DFT results

At the DD-PBE0 on HSE06 geometries level, a pair made of Sc replacing Zr and Ga replacing Zr in monoclinic ZrO2 (charge -1, spin 1/2, about C1 symmetry, nucleus: Zr with 7 O at 2.05 to 2.27 Å, 3.68 Å from the atom with the most spin) (remark: this charge is never the stable one; the isotropic part is numerically unsure by about 3 MHz; the isotropic part lacks core polarization) shows an isotropic ⁹¹Zr HFCC of 0.68 MHz.
At the PBEsol on HSE06 geometries level, a pair made of Ta replacing Hf and Al replacing Zr in ZrHfO4 in No. 7 (polar orthorhombic phase, Hf and Zr in alternate (001) planes, charge +1, spin 1/2, about C1 symmetry, nucleus: Zr with 7 O at 2.04 to 2.30 Å, 3.67 Å from the atom with the most spin) (remark: hardly checked against measurements for such a metal; a lower, rearranged state exists; the isotropic part is numerically unsure by about 3 MHz; the isotropic part lacks core polarization) shows an isotropic ⁹¹Zr HFCC of 4.27 MHz.